Computed values

r2SCAN ΔSCF on r2SCAN+rVV10 geometries gives an O atom (bonded to H and C, and to Zn of the surface; donating an H bond to O) of intact adsorbed acetic acid on (0001) face of wurtzite-structure ZnO after hydroxylation, carrying 5.6 OH bridges per nm² (adsorption density 0.92 nm⁻²) (remark: the slab has an unscreened polarization field; at best metastable, as a reacted form is lower; a bond of the surface opens) a screening component of the substrate-referenced oxygen 1s binding-energy shift of 1.22 eV.